Calculated properties

1. GaAs (No. 216), S on As's site at the intrinsic stacking fault on (111), charge q = +1, vs. the same site in the bulk on the polar fault's lower-energy side: r2SCAN (VASP) (remark: not checked against measurements; uncertain by about 0.005 eV from the potential step across the fault) site energy E_site in hexagonal (ABA) stacking at a distance of 0.4 Å from the central plane of the fault in the anion-face direction -0.019 eV, segregation energy in a hexagonally stacked layer 2.9 Å from the fault centre towards the cation face -0.012 eV, segregation energy E_seg (negative if favorable) in locally cubic stacking, 3.7 Å from the fault center on the anion-face side -0.002 eV, segregation energy E_seg (negative if favorable) in locally cubic stacking, 10.2 Å from the fault center on the anion-face side 0.002 eV
2. Al (No. 225), Ag on Al's site at the coherent twin boundary on (111), with respect to the same site in the bulk: PBEsol on rescaled r2SCAN geometries (VASP) (remark: not checked against measurements) site energy at 0.0 Å from the fault center (hexagonal stacking) 0.000 eV, segregation energy in a cubic-stacked layer 2.3 Å from the fault centre 0.035 eV, segregation energy in a cubic-stacked layer 4.6 Å from the fault centre -0.013 eV
3. SiC (No. 186), interstitial He at the double Shockley stacking fault (6,2) on (0001), polytype: 4H, Zhdanov order: toward the Si face, charge: 0, reference: same defect at its lowest-energy bulk site: r2SCAN (VASP) (remark: not checked against measurements) relative defect energy ΔE at a site neighbouring 4 Si, 0.3 Å from the fault mid-plane on the anion-face side 0.569 eV, defect site energy at a distance of 0.3 Å from the central plane of the fault in the cation-face direction (coordination: 4 C) 1.095 eV, defect site energy at a distance of 4.7 Å from the central plane of the fault in the cation-face direction (coordination: 4 Si) 0.576 eV, defect site energy at a distance of 14.8 Å from the central plane of the fault in the cation-face direction (coordination: 4 Si) 0.595 eV
4. Ge (No. 227), S on Ge's site at the intrinsic stacking fault on (111), net charge 0, measured from its energy on the bulk site: r2SCAN (VASP) (remark: not checked against measurements; the reference site may not be converged; a lower structure may be missing) site energy at 0.4 Å from the fault center (hexagonal stacking) -0.278 eV, site energy at 2.9 Å from the fault center (hexagonal stacking) -0.212 eV, segregation energy in a cubic-stacked layer 3.7 Å from the fault centre -0.165 eV, segregation energy in a cubic-stacked layer 10.3 Å from the fault centre -0.049 eV
5. GaP (No. 216), Sn on P's site at the antiphase boundary on (110), laterally shifted from the ideal geometry, q = -1, referenced to the corresponding bulk site: PBEsol on rescaled r2SCAN geometries (VASP) (remark: not checked against measurements; the reference site may not be converged) E_seg (1.0 Å from the fault midplane, coordinated by 1 P + 3 Ga) -0.501 eV, segregation energy at a site with 4 gallium neighbours, 2.9 Å from the fault centre 0.132 eV